Simulation summary

hydroxylated α-quartz SiO₂(0001) with 9.7 geminal silanols per nm², etch step (*O)2SiF(OH) + H2O(g) → (*O)SiF(OH)2 + *OH (H2O breaking the Si-O back bond), 1.44 nm² cell by transition-state theory on ωB97M-V//r2SCAN+rVV10 with a CCSD(T) cluster correction (remark: r2SCAN+rVV10 missed its lab check on barriers; a higher saddle may lie on the way) → log10 of the rate in s⁻¹ at which a free site reacts over the barrier with the gas at 1 Torr, 25 °C -18.5, log10 of the rate in s⁻¹ at which a free site reacts over the barrier with the gas at 1 Torr, 250 °C -9.8, log10 of the rate in s⁻¹ at which a free site reacts over the barrier with the gas at 1 Torr, 600 °C -5.0, log10(k/s⁻¹) from the adsorbed state at 25 °C -15.9, log10(k/s⁻¹) from the adsorbed state at 250 °C -4.0, log10(k/s⁻¹) from the adsorbed state at 600 °C 2.3